First-principles data

At the LAK on r2SCAN geometries level, a Zn atom (bonded to 4 O; 3.17 Å from the defect) at an O vacancy (charge +2; the missing O was bonded to 2 In and 1 Zn; nearest metals In at 2.0 Å, In at 2.1 Å, Zn at 2.3 Å, Ga at 3.1 Å and Zn at 3.2 Å) in low-density a-InGaZnO4 model with ρ = 5.24 g·cm⁻³ (remark: such values missed their lab check; a learned potential made the glass; includes a lasting rearrangement of the glass) shows a C_Q (e²qQ/h) of ⁶⁷Zn of 28.1 MHz.